GGA-PBE predicts that a neutral Ti-site vacancy in AlTi$_2$Zr$_3$ (space group R32, rhombohedral) (24-atom host supercell) has a D(E) averaged from about 0.4 eV below to about 0.4 eV above E$_F$ of 1.273 states/eV per atom.
r²SCAN gives A15 Nb$_3$Pb (remark: doubtful) a D(E) averaged from about 0.4 eV below to about 0.4 eV above E$_F$ of 0.961 states/eV per atom.
LDA predicts that vanadium-site Cd in N$_3$Sc$_2$V (space group P-3m1, trigonal) (1 in every 4 substituted) has a D(E) averaged from about 0.4 eV below to about 0.4 eV above E$_F$ of 0.317 states/eV per atom.
optB88-vdW gives Cd substituting for Pd in LaPd2As2 (space group I4/mmm) (1 in 10) a D(E) averaged from about 0.4 eV below to about 0.4 eV above E$_F$ of 0.405 states/eV per atom.
GFN1-xTB (tight binding) predicts that a neutral Nb-site vacancy (7-fold site) in Nb$_5$Se$_4$ (space group I4/m, tetragonal) (27-atom host supercell) has a D(E) averaged from about 0.4 eV below to about 0.4 eV above E$_F$ of 1.423 states/eV per atom.
LDA (VWN) predicts that PdPtSi$_2$ (space group Pmc2$_1$, orthorhombic) has a D(E) averaged from about 0.4 eV below to about 0.4 eV above E$_F$ of 0.258 states/eV per atom.
GGA-PBEsol predicts that FeNi$_4$Pt (space group P3m1, trigonal) has a D(E) averaged from about 0.4 eV below to about 0.4 eV above E$_F$ of 1.311 states/eV per atom, a spin polarization P close to the Fermi level of -56.46 % and a max. atomic spin moment m$_s$ of 2.511 μB.
r²SCAN gives SbZr(001) (space group P2$_1$3, cubic) (slab thickness = 8.4 Å) a D(E) averaged from about 0.4 eV below to about 0.4 eV above E$_F$ of 0.538 states/eV per atom.
r²SCAN gives B-site C in orthorhombic osmium diboride (12.5% C-doped) a D(E) averaged from about 0.4 eV below to about 0.4 eV above E$_F$ of 0.236 states/eV per atom.
GGA-PBEsol predicts that Ni$_5$Pd (space group C2/m, monoclinic) has a D(E) averaged from about 0.4 eV below to about 0.4 eV above E$_F$ of 1.486 states/eV per atom, a spin polarization P close to the Fermi level of -65.91 % and a max. atomic spin moment m$_s$ of 0.739 μB.
WC predicts that GaTa$_3$Zn (space group Cmmm, orthorhombic) has a D(E) averaged from about 0.4 eV below to about 0.4 eV above E$_F$ of 0.523 states/eV per atom.
GGA-PBEsol gives ordered W$_{0.5}$Mo$_{0.5}$Si$_2$ (space group C2/m, monoclinic) a D(E) averaged from about 0.4 eV below to about 0.4 eV above E$_F$ of 0.122 states/eV per atom.
r²SCAN predicts that Se substituting for As in InGa2AsSb2 (space group P3m1) (1 in 4) has a D(E) averaged from about 0.4 eV below to about 0.4 eV above E$_F$ of 0.115 states/eV per atom.
AM05 predicts that CrN (space group I4/mmm) (remark: doubtful) has a D(E) averaged from about 0.4 eV below to about 0.4 eV above E$_F$ of 0.684 states/eV per atom.
r²SCAN gives a neutral Hg vacancy in LiHg3 (space group P63/mmc) (24-atom cell) (remark: doubtful) a D(E) averaged from about 0.4 eV below to about 0.4 eV above E$_F$ of 0.293 states/eV per atom.
RPBE predicts that Ag$_5$CuSn$_6$ (space group R-3, rhombohedral) has a D(E) averaged from about 0.4 eV below to about 0.4 eV above E$_F$ of 0.374 states/eV per atom.
PBE+SOC predicts that HfN$_3$Zr$_2$ (space group P-3m1, trigonal) has a D(E) averaged from about 0.4 eV below to about 0.4 eV above E$_F$ of 0.304 states/eV per atom.
GGA-PBE predicts that Se-site As (next to 3 W) in S$_2$Se$_2$TaW (space group P3m1, trigonal) (1 in every 8 substituted) (remark: doubtful) has a D(E) averaged from about 0.4 eV below to about 0.4 eV above E$_F$ of 0.479 states/eV per atom.
r²SCAN gives BaBi$_2$Ni$_2$O$_8$ (space group R-3, rhombohedral) a D(E) averaged from about 0.4 eV below to about 0.4 eV above E$_F$ of 0.322 states/eV per atom, a spin polarization P close to the Fermi level of 33.58 % and a max. atomic spin moment m$_s$ of 0.989 μB.
PBE+D3(BJ) gives Mo$_3$S$_5$Se$_3$Ta (space group Pm, monoclinic) a D(E) averaged from about 0.4 eV below to about 0.4 eV above E$_F$ of 0.233 states/eV per atom.
GGA-PBEsol predicts that N-site O in CHfNSc (space group R3m, rhombohedral) (25% O-doped) has a D(E) averaged from about 0.4 eV below to about 0.4 eV above E$_F$ of 0.120 states/eV per atom.
GGA-PBEsol gives FePd3Cu3Al (space group P-4m2) a D(E) averaged from about 0.4 eV below to about 0.4 eV above E$_F$ of 0.609 states/eV per atom, a spin polarization P close to the Fermi level of -57.61 % and a max. atomic spin moment m$_s$ of 3.077 μB.
PBE+D3 gives Li-site Zn in AlILiP (space group R3m, rhombohedral) (1 in every 7 substituted) a D(E) averaged from about 0.4 eV below to about 0.4 eV above E$_F$ of 0.182 states/eV per atom.
AM05 predicts that ordered Mo$_{0.5}$W$_{0.5}$GeSi (space group I4$_1$md, tetragonal) has a D(E) averaged from about 0.4 eV below to about 0.4 eV above E$_F$ of 0.180 states/eV per atom.